Calculated properties

Q: What does r2SCAN meta-GGA give for an ordinary O atom close to the interface between HfO2 and the underlying Si(001) (0.3 Å into the amorphous HfO2 from interface 1, the upper (001) face of Si against HfO2, total charge +1, reaction: H in a bond of the channel → H on the interface's O) (remark: one path at one site in one model; not checked against measurements)?
A: The reaction energy (final less initial state) is 0.71 eV.

Task: estimate the r2SCAN molecular dynamics result for one impact of a neutral 50 eV Ar atom on GaN(0001), with three Cl for every four top Ga atoms (incident along the normal, aimed at a point 0.1 Å from the highest atom, which is Cl, on a line that passes 0.13 Å from Cl 2.1 Å above the top and 0.40 Å from Ga at the top, slab at 0 K) (remark: one trajectory, not a mean).
Answer: greatest depth of the Ar (below the host's highest atom, negative above it) -2.98 Å, closest approach of the projectile to any Cl atom 1.35 Å, closest approach of the projectile to any Ga atom 3.12 Å, greatest recoil energy of any of the slab's N atoms 2.60 eV, greatest recoil energy of any of the slab's Ga atoms 28.83 eV and greatest recoil energy of any of the slab's Cl atoms 26.37 eV

Task: estimate the HSE06 on r2SCAN geometries result for an O atom (bonded to 1 In, 1 Ga and 1 Zn; 2.86 Å from the defect) at an O vacancy with one H 2.4 Å away (charge -1; as H on metal; the missing O was bonded to 3 In and 1 Ga; the metals nearest to the vacant site are Ga at 1.4 Å, In at 1.9 Å, In at 2.1 Å, In at 2.5 Å and Ga at 3.4 Å) in InGaZnO4 in the amorphous phase (remark: such values missed their lab check; a learned potential made the glass; it may ionize in a larger cell; metals trap two of the electrons, and in HSE06 such forms are almost never as stable as charge +1).
Answer: quadrupole coupling C_Q of ¹⁷O 5.33 MHz

Q: What does r2SCAN ΔSCF on r2SCAN+rVV10 geometries give for a Si atom (bonded to 2 H, and to 2 Ni and Si of the surface) of intact adsorbed SiH2 on pristine (010) facet of Pnma NiSi (smallest lattice constant b) (coverage = 0.89/nm2) (remark: not checked against measurements; the thin slab distorts; the surface is metastable, as it has a lower form; at best metastable, as a reacted form is lower; a bond of the surface opens)?
A: The core-level Si 2p3/2 binding-energy shift (relative to Si bonded to 2 H in gaseous SiH2, after adding the adsorbate-free surface's work function) is -4.28 eV, the initial-state part of the Si 2p3/2 shift (relative to Si bonded to 2 H in gaseous SiH2, after adding the adsorbate-free surface's work function) is -0.09 eV and the final-state (screening) part of the Si 2p3/2 shift (relative to Si bonded to 2 H in gaseous SiH2, after adding the adsorbate-free surface's work function) is -4.19 eV.